formula; space group; case; method; remark; surface energy [J m⁻²]
TiVS3; P21/m; (100) surface, 11.4 Å film; BEEF-vdW; doubtful: it includes the strain energy of another functional's geometry; 0.8
CsK2AsO4; I-42m; (100) slab, 12.7 Å thick; PBEsol; -; 0.3
Ag4Cu3; I4mm; (100) surface, 7.1 Å film; LDA; doubtful: it includes the strain energy of another functional's geometry; 1.8
AlB2PAs2; Imm2; (100) slab, 7.0 Å thick; SCAN; doubtful: it includes the strain energy of another functional's geometry; 1.1